DFT results

rev-vdW-DF2 gives Cu(hfac)2 adsorbed on Al-terminated θ-CuAl2(001) precovered with 2.7 CH3 per nm² (1.83 nm² cell, hfac: hexafluoroacetylacetonate) (remark: the surface itself rearranges; it may split as it lands) a nearest-neighbour distance from adsorbate Cu to surface Cu of 2.41 Å, a smallest bond length between Cu of the adsorbate and Al of the surface of 2.59 Å, a smallest bond length between O of the adsorbate and Al of the surface of 1.76 Å, a smallest bond length between C of the adsorbate and Al of the surface of 2.10 Å, a r_max(Cu–O), adsorbate-internal bonds of 2.10 Å and a r_max(O–C), adsorbate-internal bonds of 1.49 Å.
vdW-DF2 gives bis(hexafluoroacetylacetonato)copper adsorbed on bare Cu(111) (molecular adsorption, coverage 0.67 nm⁻²) (remark: partly dissociated, with a bond stretched by over 18%) a nearest adsorbate Cu–surface Cu bond distance of 2.53 Å.